First-principles data

LuIn [P4/mmm, no. 123] by r2SCAN -> largest atom-resolved magnetic moment 0.19 μB, saturation magnetisation μ_0M_s 0.00 T, unsigned degree of spin polarisation at E<sub>F</sub> 0.00 %, min(E<sub>non</sub>-FM) − E<sub>FM</sub> -7 meV per magnetic atom